Crystal; System; Theory; Remark; Result
aqueous conversion of [Hf(C7H5O2)(OH)3(H2O)2] (distorted pentagonal bipyramidal, singlet, ligand bound by 2 carboxyl O) to [Hf(C7H5O2)(OH)3(H2O)] (octahedral, singlet, ligand bound by 2 carboxyl O); "balanced by liquid water; ligand, in any protonation state: benzoate"; LC-ωPBE-D3(BJ)/SMD//B3LYP-D4 with no outer waters; not checked against measurements; standard Gibbs energy change at 25 °C -11.1 kJ/mol
β-Ga2O3; complex formed by gallium-site aluminum and gallium-site lithium, charge +1, spin 3/2, on the Ga site with 4 O at a mean 1.84 Å and the Ga site with 6 O at a mean 2.00 Å, about C1 symmetry, nucleus: Ga with 4 O at 1.82 to 1.89 Å, 3.64 Å from the atom with the most spin; r2SCAN on HSE06 geometries; "the ground state is unsure; the isotropic part lacks core polarization; in a test radical the isotropic part was over 25% off the all-electron value"; "isotropic ⁶⁹Ga hyperfine coupling a -26.9 MHz; axial ⁶⁹Ga hyperfine coupling b (A∥ = a + 2b) 0.45 MHz"